Simulation summary

formula & space group & system & functional & remark & result \\
\hline
Al3Hf & I4/mmm & tetragonal D0_22, Al excess of 0.2 at.% & r2SCAN + transition-state theory with r2SCAN vibrations & this method missed its lab check on diffusion in compounds; a lower path may exist & Ea of Al net-transport diffusivity (not tracer) at 300 °C, ⊥ c 1.57 eV; base-10 logarithm of the in-plane (basal) diffusion coefficient of Al for net transport rather than tracer motion, in cm²/s, at 100 °C -24.2; base-10 logarithm of the in-plane (basal) diffusion coefficient of Al for net transport rather than tracer motion, in cm²/s, at 300 °C -16.9; base-10 logarithm of the in-plane (basal) diffusion coefficient of Al for net transport rather than tracer motion, in cm²/s, at 400 °C -14.8; D0,⟂c(Al), net-transport diffusion coefficient, not tracer 0.0009 cm²/s; basal-plane activation volume ΔV* of the net-transport diffusion coefficient of Al (not the tracer coefficient) 0.25 atomic volumes \\
Al6Re & Cmcm & Al excess of 0.2 at.% & PBEsol + transition-state theory with r2SCAN vibrations & the same calculation in r2SCAN missed its lab check on diffusion in compounds; a lower path may exist & activation energy for net-transport (not tracer) diffusion of Al along the a axis at 300 °C 1.76 eV; log₁₀(Da / cm² s⁻¹) for net Al transport at 100 °C (non-tracer) -26.4; log₁₀(Da / cm² s⁻¹) for net Al transport at 300 °C (non-tracer) -18.1; log₁₀(Da / cm² s⁻¹) for net Al transport at 400 °C (non-tracer) -15.8 \\